First-principles data

r²SCAN gives Mg7Zn5 [C2/m] a nearest-neighbour Zn–Zn distance of 2.59 angstrom and a nearest-neighbour bond length d(Mg–Zn) of 2.70 angstrom.